CaGe$_2$P$_2$ (space group R$\bar{3}$m, rhombohedral), isolated sheet, 1-layer-thick film by rVV10 → ΔE$_f$ -0.38 eV/atom